Calculated properties

Within HSE06, Ca1 O2 (space group Pnma, orthorhombic) is found to have a mean atomic volume of 12.7 Å³/atom.
cristobalite-type BPO<sub>4</sub> (space group I-4, tetragonal) (gap: HSE06, wavelength: 589, thickness: 500) was studied in r²SCAN with independent particles and HSE06's gap, where absorption reaches 1 per μm (remark: by direct transitions alone, 0.97 eV above the indirect gap), where its optical absorption edge taken at α = 1 μm⁻¹ equals 10.48 eV.
Ac3 Na3 S4 Se2 (space group P-3m1, trigonal) was studied in HSE06, where its calculated minimum vertical gap between the valence and conduction bands equals 3.55 eV.
Sr2BeSi3 (space group P3m1) was studied in r²SCAN, where its net magnetization equals 0.00 μB per atom.
As1 Ca1 Pt3 (space group P4/nmm, tetragonal) was studied in anisotropic Eliashberg theory in r²SCAN, where its r2SCAN superconducting critical temperature from the anisotropic Eliashberg equations equals 5.6 K.
Within HSE06, Cr2 Ni2 S5 (space group C2/m, monoclinic) is found to have a calculated VBM–CBM gap of 1.88 eV.
Within r²SCAN, Cu1 Li2 Sb1 (space group F-43m, cubic) is found to have a mean atomic volume of 15.6 Å³/atom.
HfSeS2 (space group P21/m) was studied in r²SCAN, where its electronic dielectric constant equals 7.34.
B3 Hg1 Li1 O6 (space group P2<sub>1</sub>/c, monoclinic) was studied in r²SCAN, where its electronic dielectric constant equals 2.94, its lowest zone-center optical phonon frequency equals 28 cm^-1 and its ω<sub>max</sub>(Γ) with LO–TO splitting equals 1569 cm^-1.
Br1 F1 Ge1 (space group P2<sub>1</sub>, monoclinic) was studied in r²SCAN+rVV10, where its ρ equals 3.96 g/cm^3 and its crystal binding energy relative to isolated atoms equals 3.50 eV/atom.
γ-Ca<sub>2</sub>GeO<sub>4</sub> was studied in strained cells' levels (r²SCAN, without spin-orbit coupling), where its CBM deformation potential E<sub>def</sub> equals 1.6 eV.
Within r²SCAN+rVV10, Au1 K1 Te1 (space group Pmma, orthorhombic) is found to have a ρ of 6.13 g/cm^3 and a crystal binding energy relative to isolated atoms of 3.13 eV/atom.
Within PBE, BaPd3HgS2 (space group R-3m) is found to have a net magnetization of 0.00 μB per atom.
Ce1 P12 Ru4 (space group Im-3, cubic) (NM calculation) was studied in r²SCAN, where its ρ equals 5.81 g/cm^3 and its crystal binding energy relative to isolated atoms equals 4.87 eV/atom.
As4 Na7 Ta1 (space group Pmn2<sub>1</sub>, orthorhombic) was studied in r²SCAN+rVV10, where its ΔE<sub>f</sub> equals -0.62 eV/atom.
Within r²SCAN, C1 Ga1 Ti1 V1 (space group P-6m2, hexagonal) is found to have a ΔE<sub>f</sub> of -0.71 eV/atom.
Cs1 H2 O3 Sb1 (space group P2<sub>1</sub>/m, monoclinic) was studied in HSE06, where its electronic dielectric constant equals 2.71, its lowest zone-center optical phonon frequency equals 37 cm^-1 and its ω<sub>max</sub>(Γ) with LO–TO splitting equals 3152 cm^-1.
Ge2 Ir2 La1 (space group I4/mmm, tetragonal) was studied in r²SCAN, where its room-temperature resistivity equals 18.1 micro-ohm cm.
Within r²SCAN+rVV10, Br6 Ce1 Cs2 (space group Fm-3m, cubic) is found to have a ρ of 4.43 g/cm^3, a ΔE vs. competing phases of -59 meV/atom and a crystal binding energy relative to isolated atoms of 3.64 eV/atom.
In5 Ni2 Pt1 (space group R-3m, rhombohedral) was studied in PBEsol, where its ω<sub>log</sub> equals 11.7 meV and its λ⟨ω²⟩ equals 49 meV².
Be4 Mg1 S5 (space group I-4, tetragonal) was studied in r²SCAN, where its ρ equals 2.31 g/cm^3, its ΔE vs. competing phases equals 49 meV/atom and its crystal binding energy relative to isolated atoms equals 4.43 eV/atom.
Within a fit to the RPA's screening (on r²SCAN's bands), K1 P1 Sn1 (space group P3m1, trigonal) is found to have a screening wavenumber of 1.14 Å⁻¹.
Within r²SCAN, ZrCoBi (space group F-43m) is found to have a net magnetization of 0.00 μB per atom.
CaTe2Br (space group C2) was studied in r²SCAN+rVV10, where its ρ equals 4.71 g/cm^3, its ΔE vs. competing phases equals 111 meV/atom and its crystal binding energy relative to isolated atoms equals 3.41 eV/atom.